First-principles data

ZrInBi [I4/mmm]; r2SCAN+rVV10; In quadrupolar coupling constant CQ (absolute value): 65.6 MHz; highest zero-field quadrupole resonance frequency of the In nuclei: 10.9 MHz; main component Vzz of the EFG tensor at Bi: -24.3 ×10²¹ V/m²; EFG asymmetry parameter η at the Bi site: 0.00; Bi quadrupolar coupling constant CQ (absolute value): 248 MHz; highest zero-field quadrupole resonance frequency of the Bi nuclei: 41.3 MHz
BaCr4Sb2O12 [I4/m]; r2SCAN+U; Cr quadrupolar coupling constant CQ (absolute value): 4.81 MHz; highest zero-field quadrupole resonance frequency of the Cr nuclei: 2.74 MHz; main component Vzz of the EFG tensor at Sb: 4.99 ×10²¹ V/m²; EFG asymmetry parameter η at the Sb site: 0.31; Sb quadrupolar coupling constant CQ (absolute value): 65.5 MHz; highest zero-field quadrupole resonance frequency of the Sb nuclei: 19.3 MHz